Computed values

According to DFT (r2SCAN), BiBaBS4 (C2/m) has a Bi quadrupolar coupling constant CQ (absolute value) of 534 MHz, a highest ν_NQR(Bi) of 86.9 MHz, a zz component of the B electric-field-gradient tensor in its principal axis system of 2.83 ×10²¹ V/m², an electric field gradient asymmetry η at the boron nucleus of 0.06, a B quadrupolar coupling constant CQ (absolute value) of 2.78 MHz and a highest ν_NQR(B) of 1.39 MHz. At the DFT (r2SCAN) level, Al2Au10Ba (Fmmm) shows a partial DOS of Ba 5d states at EF per eV and Ba atom of 0.25, a partial DOS of Au 5d states at EF per eV and Au atom of 0.057 and a partial DOS of Al 3p states at EF per eV and Al atom of 0.23. According to r2SCAN+rVV10, AgYSrSe3 (Cmcm) has a formation energy of -1.75 eV atom⁻¹. At the hybrid DFT (HSE06) level, C7H14BiNO2S2 (P21) shows a theoretical minimum direct band gap of 4.22 eV, a theoretical Eg^SOC of 3.44 eV and a theoretical SOC-corrected minimum direct gap of 3.49 eV. According to r2SCAN shifted to the HSE06 gap+SOC, CaK6I8 (Fm-3m) has a direct absorption edge (α = 10 μm⁻¹) of 5.42 eV, an α_direct at λ = 589 nm of 0.00 per μm and an ideal solar cell efficiency for a 0.5 μm thick absorber with direct absorption only of 0.0 %. At the DFT (r2SCAN) level, Zr2Rh2O7 (Fd-3m) shows a Rh 4d PDOS per atom integrated over occupied states of 7.3, a mean energy of the filled rhodium 4d states measured from the valence band edge of -2.00 eV, a Zr 4d PDOS per atom integrated over occupied states of 1.7, a mean energy of the filled zirconium 4d states measured from the valence band edge of -5.48 eV, an O 2p PDOS per atom integrated over occupied states of 4.9 and a mean energy of the filled oxygen 2p states measured from the valence band edge of -4.58 eV. According to r2SCAN+rVV10, GaLa3P (C2/m) has a bulk resistivity times mean free path along the axis where the product is largest of 88.2 ×10⁻¹⁶ Ω m². According to r2SCAN+rVV10, Cs3HICl (P21/m) has a zz component of the H electric-field-gradient tensor in its principal axis system of 0.012 ×10²¹ V/m², an electric field gradient asymmetry η at the hydrogen nucleus of 0.24, a H quadrupolar coupling constant CQ (absolute value) of 0.0008 MHz, a highest ν_NQR(H) of 0.0007 MHz, a zz component of the I electric-field-gradient tensor in its principal axis system of -1.64 ×10²¹ V/m² and an electric field gradient asymmetry η at the iodine nucleus of 0.36. According to DFT (r2SCAN), In4Rh2Sc3 (P-6) has an In 5p PDOS per atom integrated over occupied states of 2.3 and an occupied In 5p band center relative to the Fermi level of -2.78 eV. At the DFT (r2SCAN) level, OsSrO4 (Pbcm) shows a plasma frequency of 0.52 eV, an rms Fermi velocity ⟨v_F²⟩^(1/2) of 0.97 ×10⁵ m/s, a figure of merit ρ0λ of 201 ×10⁻¹⁶ Ω m², a ħω_p,min of 0.43 eV, a highest plasma frequency ωp in any direction of 0.57 eV and a resistivity scaling figure of merit ρλ for the best axis of 176 ×10⁻¹⁶ Ω m². According to DFT (r2SCAN), Ga2Co4FeV (R-3m) has a partial DOS of V 3d states at EF per eV and V atom of 0.55, a partial DOS of Fe 3d states at EF per eV and Fe atom of 0.085, a partial DOS of Co 3d states at EF per eV and Co atom of 0.20, a partial DOS of Ga 4s states at EF per eV and Ga atom of 0.036 and a partial DOS of Ga 4p states at EF per eV and Ga atom of 0.15. According to DFT (r2SCAN), Ga2InPd7 (I4/mmm) has a mean interband ε″ (800–2500 nm) of 43.